{"formula": "TlRe2O8", "sg": "P-1", "xc": "r2SCAN+rVV10", "mass density [g/cm^3]": 6.39, "decomposition energy ΔEd (compound minus competing phases) [meV per atom]": 28, "cohesive energy (E_coh) [eV/atom]": 5.29}